First-principles data

1. monoclinic MgTi₂O₂(PO₄)₂ in P2₁/c, #14, (101̄) surface plane, top layer O, then O, O, a half layer of P, O, O and Ti: r2SCAN meta-GGA out-of-plane displacement of outer oxygen atoms (positive away from the slab centre) 0.29 Å
2. orthorhombic lithium orthogermanate (Li₄GeO₄) in Cmcm, #63, magnesium-on-lithium substitution (MgLi), site 8e at 0.16 0 0, in the growth that favours it most: r²SCAN with HSE06 band edges defect formation energy with E_F halfway between the VBM and CBM 0.46 eV
3. triclinic Rb₄Th₂(P₂Se₆)₃ in P1̄, #2, rubidium-site vacancy (VRb), site 2i at 0.3 0.83 0.65, in the growth that favours it most: r²SCAN+rVV10 with HSE06 band edges (remark: further charges may be stable) formation energy at the VBM for charge state 0 0.58 eV, formation energy at the VBM for charge state -1 1.19 eV
4. DyRhIn5 in P4/mmm, (100) surface, ending in DyRhIn2 over 3 In and, on the other side, ending in 3 In over DyRhIn2: r2SCAN meta-GGA surface energy γ̄ (mean of top and bottom surfaces) 0.96 J/m2, mean tensile surface stress τ (in-plane average) 1.8 N/m
5. Sb2TeSe2 in R-3m, (0001) surface, ending in Se over Sb, from the bulk band edges: r²SCAN+rVV10 ionization energy 5.3 eV
6. tetragonal strontium iron arsenide (SrFe₂As₂) in I4/mmm, #139, (101) surface plane, top layer As, then Fe: r2SCAN meta-GGA out-of-plane displacement of outer arsenic atoms (positive away from the slab centre) 0.04 Å
7. orthorhombic Mn₂CoSn in Imm2, #44, dilute Y dopant: r2SCAN meta-GGA (remark: it replaces Co) solution energy referenced to the solute chemical potential at saturation 2.21 eV, solute misfit volume 22.9 Å³ per solute atom, μ_solute 0.2 μ_B
8. GaAl3N4 in Pmn21, Ga vacancy, in the growth that favours it most: r²SCAN with HSE06 band edges formation energy at the VBM for charge state +3 5.67 eV, formation energy at the VBM for charge state -2 11.53 eV, formation energy at the VBM for charge state -3 14.73 eV
9. wurtzite AlN in P63mc, S on N's site next to Y on Al's site: HSE06 hybrid DFT total magnetic moment in charge state +1 0 μ_B, total magnetic moment in charge state 0 1 μ_B
10. rutile germanium oxide, interstitial hydrogen diffusion, 1+ charge state: RPA+ on HSE06's orbitals (remark: this method missed its lab check) ΔE_m ([0 0 1] direction) 0.78 eV
11. alpha-PbO in P4/nmm, Cl on O's site, in the growth that favours it most: r²SCAN+rVV10 with HSE06 band edges (remark: further charges may be stable) defect formation energy with E_F halfway between the VBM and CBM 1.56 eV
12. hexagonal HfCoGa in P6̄2m, #189, (112̄1) surface plane, top layer 2 Co, then 2 Hf and, on the other side, top layer Co, then Ga: r2SCAN meta-GGA surface energy γ̄ (mean of top and bottom surfaces) 2.01 J/m2, mean tensile surface stress τ (in-plane average) 1.7 N/m